Computed values

crystal	symmetry	case	functional	remark	result
MoO2	Fm-3m	P substituting for O, 1 in 32	DFT-LDA	doubtful: the moment doesn't fit the electron count, so bands are partly filled on this k-mesh	calculated gap between filled and empty levels 0.000 eV
VZrHf2Se8	P2/m	-	rVV10	-	density of states within about 0.4 eV of the Fermi level 0.359 states/eV per atom; spin polarisation near the Fermi level 62.85 %; largest spin moment on one atom 1.339 μB
RuRhCo	I4mm	-	HISS	doubtful: the cells may be in different spin or electronic states, so their differences needn't come from the stated change	net magnetic moment 1.16 μB per atom
Sb2STe2	-	neutral S vacancy (3-fold site) in a sheet, 40-atom cell	DFT (PBEsol)	doubtful	electron affinity 4.48 eV